| Compound | Space group | System | Theory | Remark | Result |
|---|---|---|---|---|---|
| ordered ZnSe0.25S0.75 | P-43m | As interstitial (As_i), chemically ordered alloy | DFT-r2SCAN | the guest may have taken a host atom's site | arsenic Bader net charge at a total defect charge of +3 0.85 e |
| pristine (-111) facet of m-HfO2 | - | O atom (bonded to C and Al, and to Hf of the surface) of intact adsorbed AlMe2(OiPr), θ = 0.76 nm⁻² | PBEsol ΔSCF on r2SCAN+rVV10 geometries | its lab check passed, but had no case like this | O 1s BE (vs. E_vac of the adsorbate-free surface, one-point calibration to experiment) 537.03 eV; oxygen 1s core-electron binding energy shift (ΔCEBE) from the same level in the substrate 1.37 eV |
| amorphous oxide of Ga and Zn in the atomic ratio 1:2 | - | O atom (bonded to 1 Ga and 2 Zn; 3.20 Å from the defect) at an O vacancy with one H 4.0 Å away (charge -1; as H on metal; the missing O was bonded to 1 Ga and 2 Zn; the metals nearest to the vacant site are Zn at 1.4 Å, Zn at 1.7 Å, Ga at 2.1 Å, Ga at 3.1 Å and Zn at 3.2 Å) | HSE06 on r2SCAN geometries | such values missed their lab check; a learned potential made the glass; metals trap two of the electrons, and in HSE06 such forms are almost never as stable as charge +1 | C_Q (e²qQ/h) of ¹⁷O 6.57 MHz |
| amorphous InGaZnO4 quenched at 270 K/ps | - | H atom (neighbours Ga at 1.68 Å (which has 2 O), Ga at 1.85 Å (4 O); nearest O at 2.33 and 2.52 Å) at an O vacancy with one H 2.7 Å away (charge -1; as H on metal; the missing O was bonded to 1 In, 1 Ga and 1 Zn; the metals nearest to the vacant site are In at 1.3 Å, Ga at 1.6 Å, Zn at 2.7 Å, In at 3.1 Å and Ga at 3.4 Å) | LAK on r2SCAN geometries | such values missed their lab check, which had only other elements; a learned potential made the glass; metals trap two of the electrons, and in HSE06 such forms are almost never as stable as charge +1 | ²H NMR quadrupolar coupling parameter C_Q 0.071 MHz; asymmetry parameter of the nuclear quadrupole interaction 0.11 |
| silyl-transfer reaction NbBr5 + SiHCl3 → Nb(SiCl3)Br4 + HBr in the gas phase | - | - | ωB97X-D3(BJ) | - | H-Br bond length in the second product (bond formed by the reaction) 1.42 Å; Mayer bond order of the new H-Br bond in the second product 0.99 |
| TaN | Fm-3m | free-standing (111) nanofilm (thickness 2.92 nm), 23 atomic layers, symmetric Ta termination | PBEsol on rescaled r2SCAN geometries | this method missed its lab check on elements' work functions | WF 5.03 eV |
| In-Ga-Zn oxide (amorphous, 3:2:1 metal atomic ratio) | - | O atom (bonded to 2 In and 1 Ga at 1.90 to 2.16 Å), sample 4, generated by quenching, no defect introduced | r2SCAN with semicore states | such values missed their lab check; a learned potential made the glass | C_Q (e²qQ/h) of ¹⁷O 3.88 MHz |
| ordered Hf0.5Zr0.5O2 | Pc | La–Al defect pair (LaHf–AlHf), polar orthorhombic phase, Hf and Zr in alternate (001) planes, charge -1, spin 1/2, about C1 symmetry, nucleus: O with 1 Al at 2.00 Å, 1 Hf at 2.08 Å, 1 O at 2.20 Å and 1 Zr at 2.22 Å, 2.2 Å from the atom with the most spin | DFT-HSE06 | this charge is never the stable one | isotropic hyperfine interaction with the oxygen-17 nucleus -69.6 MHz; ¹⁷O anisotropic hfi parameter (A∥ − a)/2 -57.7 MHz; quadrupolar coupling constant χ of oxygen-17 -4.71 MHz; nuclear quadrupole coupling asymmetry η 0.21; net unpaired spin inside the atomic Voronoi polyhedron 0.352 electrons; Ns↑ − Ns↓ in the atom's PAW sphere 0.011 electrons |
| β-Si3N4(0001) with 6.0 NH2 and 6.0 NH per nm² | - | band of the rock of CH3 bonded to N (mixed with the antisymmetric N-C stretch of CH3 bonded to N; the 2nd highest in wavenumber of 3 such; 2 modes per cell) at the reacting site after the step N-H* + HfCp(NMe2)3 → N-Hf(C5H5)(NMe2)2* + HNMe2, 1.5 nm² cell | r2SCAN+rVV10 | such values missed their lab check in r2SCAN+rVV10; the product may have lower forms | minimum harmonic wavenumber among the band's modes 1150 cm^-1; harmonic wave number of the uppermost mode in the band 1157 cm^-1 |
| the aqueous cleavage of the Si-O bond of Si(OSi(OH)3)F2-OSi(OH)3 (a cluster model of SiO2) by water (helped by H3PO4) | - | 3 further explicit waters, etchant at 1 mol/L, associative path | ωB97M-V/C-PCM//B3LYP-D4 | this method missed its lab check; the change with temperature is unreliable | log10 of the pseudo-first-order Eyring rate constant per bond in s⁻¹ at 80 °C and 1 mol/L etchant 2.0; log10 of the pseudo-first-order Eyring rate constant per bond in s⁻¹ at 160 °C and 1 mol/L etchant 1.7 |
| dissociation of adsorbed H2O2 into 2 adsorbed OH on Rh(111) at an O precoverage of 11.9 nm⁻² | - | A = 1.01 nm² | RPBE//rev-vdW-DF2 | not checked against measurements | energy of reaction with all species adsorbed separately -0.92 eV |
| 4H-SiC | - | F–C defect pair (FC–CSi), 4H polytype, charge +2, Cs symmetry, atom: the defect's F, with 2 Si as neighbours | DFT-r2SCAN | - | maximum eigenvalue of the atom's 3×3 on-site Hessian block (all other atoms frozen) 6.66 eV/Å²; on-site force constant along the intermediate principal axis (all other atoms fixed) 4.76 eV/Å²; self-force constant along the softest principal axis with the rest of the lattice frozen 3.56 eV/Å² |